Computed values

Compound  Space group  Method  Result
HfGaGe  Cmcm  r²SCAN  average Bader volume per Hf atom 14.6 Å³; average Bader volume per Ga atom 18.1 Å³; average Bader volume per Ge atom 20.2 Å³
Au₁₄SnAs (gold tin arsenide)  Amm2  r²SCAN  average Bader volume per Au atom 18.1 Å³; average Bader volume per Sn atom 16.8 Å³; average Bader volume per As atom 17.3 Å³
Pb2MnAlO2(BO3)2  P21/c  r²SCAN+U  average Bader volume per Pb atom 23.5 Å³; average Bader volume per Mn atom 8.0 Å³; average Bader volume per Al atom 3.3 Å³; average Bader volume per B atom 1.7 Å³; average Bader volume per O atom 13.5 Å³
SnF3  P-1  r²SCAN+rVV10  average Bader volume per Sn atom 15.5 Å³; average Bader volume per F atom 14.3 Å³
brannerite-type ZnV2O6  C2/m  r²SCAN  average Bader volume per Zn atom 9.1 Å³; average Bader volume per V atom 6.7 Å³; average Bader volume per O atom 12.9 Å³
Ti-Cu compound Ti₂Cu  I4/mmm  r²SCAN  average Bader volume per Ti atom 13.1 Å³; average Bader volume per Cu atom 18.1 Å³
Zr2NbB6  P6/mmm  r²SCAN  average Bader volume per Zr atom 11.5 Å³; average Bader volume per Nb atom 12.3 Å³; average Bader volume per B atom 9.0 Å³
Ba2AlNpS6  Fm-3m  r²SCAN  average Bader volume per Ba atom 27.2 Å³; average Bader volume per Al atom 4.5 Å³; average Bader volume per Np atom 17.4 Å³; average Bader volume per S atom 28.0 Å³
Ni₂InS₃ (nickel indium sulfide)  P3̄m1  r²SCAN  average Bader volume per Ni atom 10.9 Å³; average Bader volume per In atom 18.8 Å³; average Bader volume per S atom 20.3 Å³
Ti-Mn-Ga compound Ti₆MnGa₃  P2₁/m  r²SCAN  average Bader volume per Ti atom 12.1 Å³; average Bader volume per Mn atom 19.1 Å³; average Bader volume per Ga atom 20.6 Å³
C₁₁H₁₉ClN₂Pd  P1̄  r²SCAN+rVV10  average Bader volume per N atom 10.9 Å³; average Bader volume per H atom 6.3 Å³; average Bader volume per Pd atom 19.5 Å³; average Bader volume per C atom 9.5 Å³; average Bader volume per Cl atom 31.9 Å³
CsAgHfCl6  P-31c  r²SCAN+rVV10  average Bader volume per Cs atom 38.9 Å³; average Bader volume per Ag atom 19.7 Å³; average Bader volume per Hf atom 11.5 Å³; average Bader volume per Cl atom 32.6 Å³
CaSb2  Cmcm  r²SCAN+rVV10  average Bader volume per Ca atom 14.6 Å³; average Bader volume per Sb atom 34.8 Å³
AgTa(AsO₄)₂  P3̄m1  r²SCAN  average Bader volume per Ag atom 18.5 Å³; average Bader volume per Ta atom 8.8 Å³; average Bader volume per As atom 7.4 Å³; average Bader volume per O atom 15.3 Å³
PuAl2  Fd-3m  r²SCAN  average Bader volume per Pu atom 22.9 Å³; average Bader volume per Al atom 18.6 Å³
SrZnSi (strontium zinc silicide)  P6̄m2  r²SCAN  average Bader volume per Sr atom 20.1 Å³; average Bader volume per Zn atom 21.8 Å³; average Bader volume per Si atom 29.9 Å³
Na2LiMnAs2  Ibam  r²SCAN  average Bader volume per Na atom 10.4 Å³; average Bader volume per Li atom 3.6 Å³; average Bader volume per Mn atom 14.6 Å³; average Bader volume per As atom 42.7 Å³
Ca-Pt-Ag compound Ca₈PtAg₂  Cm  r²SCAN  average Bader volume per Ca atom 22.3 Å³; average Bader volume per Pt atom 59.9 Å³; average Bader volume per Ag atom 61.9 Å³
V-Mo-Ru compound V₃MoRu  C2/m  r²SCAN  average Bader volume per V atom 10.8 Å³; average Bader volume per Mo atom 17.2 Å³; average Bader volume per Ru atom 18.6 Å³
C₁₆H₂₄CdN₈O₈  P1̄  r²SCAN+rVV10  average Bader volume per Cd atom 15.7 Å³; average Bader volume per C atom 8.6 Å³; average Bader volume per O atom 18.1 Å³; average Bader volume per N atom 14.3 Å³; average Bader volume per H atom 4.1 Å³
Mg-Pd-Au compound Mg₈Pd₂Au  C2/m  r²SCAN  average Bader volume per Mg atom 7.6 Å³; average Bader volume per Pd atom 49.0 Å³; average Bader volume per Au atom 50.3 Å³
TiCoZn  Cmcm  r²SCAN  average Bader volume per Ti atom 10.4 Å³; average Bader volume per Co atom 16.1 Å³; average Bader volume per Zn atom 13.5 Å³
Cu-Ag compound CuAg₂  I4/mmm  r²SCAN  average Bader volume per Cu atom 11.9 Å³; average Bader volume per Ag atom 17.1 Å³
PuCoBC  P4/nmm  r²SCAN  average Bader volume per Pu atom 16.9 Å³; average Bader volume per Co atom 11.1 Å³; average Bader volume per B atom 6.5 Å³; average Bader volume per C atom 13.0 Å³